DFT results

Within scalar-relativistic CCSD(T), a pair of neutral Si and Ru atoms in vacuum (lowest-energy state found, separate α and β spatial orbitals) (remark: unlike r2SCAN's) is found to have a net unpaired electron count at an internuclear distance of 0.5 Å of 0.00 and a net unpaired electron count at an internuclear distance of 1.5 Å of 0.00.

an isolated pair of neutral Ne and V atoms (lowest electronic state found, spin-unrestricted) was studied in scalar-relativistic CCSD(T) (remark: unlike r2SCAN's), where its net unpaired electron count at an internuclear distance of 1.3 Å equals 3, its net unpaired electron count at an internuclear distance of 1.4 Å equals 3, its net unpaired electron count at an internuclear distance of 1.5 Å equals 3, its net unpaired electron count at an internuclear distance of 1.6 Å equals 3, its net unpaired electron count at an internuclear distance of 1.8 Å equals 3 and its net unpaired electron count at an internuclear distance of 2 Å equals 3.

Within scalar-relativistic LDA, a pair of neutral Ir and Tl atoms in vacuum (lowest-energy state found, separate α and β spatial orbitals) (remark: unlike r2SCAN's) is found to have a net unpaired electron count at an internuclear distance of 1.8 Å of 0.00.

a pair of neutral H and As atoms in vacuum (lowest-energy state found, separate α and β spatial orbitals) was studied in scalar-relativistic r2SCAN, where its net unpaired electron count at an internuclear distance of 0.6 Å equals 2, its net unpaired electron count at an internuclear distance of 0.7 Å equals 2, its net unpaired electron count at an internuclear distance of 0.8 Å equals 2, its net unpaired electron count at an internuclear distance of 0.9 Å equals 2, its net unpaired electron count at an internuclear distance of 1 Å equals 2 and its net unpaired electron count at an internuclear distance of 1.1 Å equals 2.

Within scalar-relativistic r2SCAN, a pair of neutral Ca and Pt atoms in vacuum (lowest-energy state found, separate α and β spatial orbitals) is found to have a net unpaired electron count at an internuclear distance of 0.7 Å of 0.00, a net unpaired electron count at an internuclear distance of 0.8 Å of 0.00, a net unpaired electron count at an internuclear distance of 0.9 Å of 0.00, a net unpaired electron count at an internuclear distance of 1 Å of 0.00, a net unpaired electron count at an internuclear distance of 1.1 Å of 0.00 and a net unpaired electron count at an internuclear distance of 1.2 Å of 0.00.

Within scalar-relativistic r2SCAN, an isolated pair of neutral Ni and W atoms (lowest electronic state found, spin-unrestricted) is found to have a net unpaired electron count at an internuclear distance of 0.8 Å of 4, a net unpaired electron count at an internuclear distance of 0.9 Å of 4, a net unpaired electron count at an internuclear distance of 1 Å of 4, a net unpaired electron count at an internuclear distance of 1.1 Å of 4, a net unpaired electron count at an internuclear distance of 1.2 Å of 4 and a net unpaired electron count at an internuclear distance of 1.3 Å of 4.

a pair of neutral Ag and Ba atoms in vacuum (lowest-energy state found, separate α and β spatial orbitals) was studied in scalar-relativistic PBE0 (remark: unlike r2SCAN's), where its net unpaired electron count at an internuclear distance of 0.6 Å equals 5 and its net unpaired electron count at an internuclear distance of 0.7 Å equals 5.

Within scalar-relativistic MP2, a pair of neutral Fe and Tl atoms in vacuum (lowest-energy state found, separate α and β spatial orbitals) (remark: unlike r2SCAN's) is found to have a net unpaired electron count at an internuclear distance of 1.3 Å of 5 and a net unpaired electron count at an internuclear distance of 2 Å of 5.

Within scalar-relativistic ωB97M-V, an isolated pair of neutral Zr and Nb atoms (lowest electronic state found, spin-unrestricted) (remark: unlike r2SCAN's) is found to have a net unpaired electron count at an internuclear distance of 0.35 Å of 3 and a net unpaired electron count at an internuclear distance of 1.8 Å of 3.

a pair of neutral Cr and Co atoms in vacuum (lowest-energy state found, separate α and β spatial orbitals) was studied in scalar-relativistic MP2 (remark: less sure, as one determinant describes the pair poorly; unlike r2SCAN's), where its net unpaired electron count at an internuclear distance of 1.5 Å equals 1, its net unpaired electron count at an internuclear distance of 1.6 Å equals 1 and its net unpaired electron count at an internuclear distance of 1.8 Å equals 5.

Within scalar-relativistic Hartree-Fock, a pair of neutral Zr and Sb atoms in vacuum (lowest-energy state found, separate α and β spatial orbitals) (remark: unlike r2SCAN's) is found to have a net unpaired electron count at an internuclear distance of 0.4 Å of 3, a net unpaired electron count at an internuclear distance of 0.45 Å of 3, a net unpaired electron count at an internuclear distance of 1.2 Å of 3, a net unpaired electron count at an internuclear distance of 2 Å of 3, a net unpaired electron count at an internuclear distance of 2.2 Å of 3 and a net unpaired electron count at an internuclear distance of 2.4 Å of 3.

Within scalar-relativistic MP2, the Be + Be system (two neutral atoms in free space) (lowest-energy state found, separate α and β spatial orbitals) (remark: unlike r2SCAN's) is found to have a net unpaired electron count at an internuclear distance of 1.8 Å of 0.00.

Within scalar-relativistic CCSD(T), an isolated pair of neutral K and V atoms (lowest electronic state found, spin-unrestricted) (remark: less sure, as one determinant describes the pair poorly; unlike r2SCAN's) is found to have a net unpaired electron count at an internuclear distance of 2 Å of 4 and a net unpaired electron count at an internuclear distance of 2.2 Å of 4.

a pair of neutral As and Xe atoms in vacuum (lowest-energy state found, separate α and β spatial orbitals) was studied in scalar-relativistic CCSD(T) (remark: unlike r2SCAN's), where its net unpaired electron count at an internuclear distance of 2.6 Å equals 1.

a pair of neutral Al and Ge atoms in vacuum (lowest-energy state found, separate α and β spatial orbitals) was studied in scalar-relativistic Hartree-Fock (remark: unlike r2SCAN's), where its net unpaired electron count at an internuclear distance of 1.8 Å equals 3.

Within scalar-relativistic r2SCAN, a pair of neutral Cl and Sr atoms in vacuum (lowest-energy state found, separate α and β spatial orbitals) is found to have a net unpaired electron count at an internuclear distance of 0.2 Å of 1, a net unpaired electron count at an internuclear distance of 0.25 Å of 1, a net unpaired electron count at an internuclear distance of 0.3 Å of 1, a net unpaired electron count at an internuclear distance of 0.35 Å of 1, a net unpaired electron count at an internuclear distance of 0.4 Å of 1 and a net unpaired electron count at an internuclear distance of 0.45 Å of 1.